Calculated properties

PBE run on Ga₂ScTaBe₂ (P3̄m1), pressurized to 4 GPa finished: average DOS within approximately ±0.2 eV of the Fermi level = 0.387 states/eV per atom
r2SCAN run on TiZrSr₂O₆ (P4/mmm) (remark: doubtful) finished: harmonic average of the effective mass of holes over crystal directions = 1.362 mₑ
PBEsol run on Au3Fe (C2/m) finished: volumetric mass density = 16.95 g/cm^3, average nearest-neighbour interatomic distance = 2.742 Å, unit-cell edge length a = 9.328 Å, length of lattice vector b = 2.815 Å, lattice constant c = 4.913 Å, interaxial angle β in the conventional cell = 100.8 deg
PBEsol run on Ge₃Si₅ (Pmm2), biaxially strained by +3% in the (001) plane finished: calculated Eg = 0.00 eV
PBE run on Sn₂Ag₃Ni₃ (Pmm2) finished: atomic volume = 16.5 A^3/atom
PBEsol run on AlIn₂PSb₂ (Imm2), lattice fixed to that of In₂AlAsSb₂ finished: average nearest-neighbour interatomic distance = 2.658 Å, mean distance d_avg of the 4 nearest atoms from the P site = 2.572 Å
WC run on Ti₃HfBe₄Si₄ (P2/m), +4.5% [010]/[001] shear strain finished: average DOS within approximately ±0.4 eV of the Fermi level = 0.276 states/eV per atom
SevenNet-l3i5 (machine-learned potential) run on GeSiS₄ (I4̄), biaxially strained by +2% in the (001) plane finished: energy relative to the unstrained structure = 1.046 meV atom⁻¹, average of the two in-plane principal stresses (tension taken as positive) = 0.333 GPa
PBEsol run on Sc5C3N (P63mc), at 1.5 GPa finished: atomic volume = 15.0 A^3/atom
r2SCAN run on potassium hexabromoselenate(IV) (Fm3̄m), -1% uniaxial strain parallel to [110] finished: volumetric mass density = 3.680 g/cm^3, average nearest-neighbour interatomic distance = 2.821 Å, minimum distance from K to its nearest neighbors = 3.673 Å, distance from potassium to the furthest atom in its first coordination sphere = 3.712 Å, mean lateral strain ε_lat = 0.262 %
r2SCAN run on In5AlN3Sb3 (Pm) (remark: doubtful: it includes the strain energy of another functional's geometry) finished: formation energy per atom = -0.01 eV atom⁻¹
PET-OMat-S (machine-learned potential) run on titanium orthosilicate (Cmmm), biaxially strained by +0.5% in the (001) plane finished: lowest optical-branch frequency at the BZ center (negative for an imaginary mode) = 83.07 1/cm
mBJ run on magnesium titanium trioxide (I4/mcm) (remark: doubtful) finished: electron effective mass m* = 0.98 mₑ
PBEsol run on SnTiSr₂O₆ (P4/mmm) finished: formation energy per atom = -2.79 eV atom⁻¹
LDA run on SnBiSbSe4 (R3m) finished: single-crystal elastic constant C44 = 40.31 GPa, Poisson's ratio from the Hill-averaged bulk and shear moduli = 0.242
PBE run on AlCu₃Co₂ (Fd3̄m) finished: formation energy per atom = 0.11 eV atom⁻¹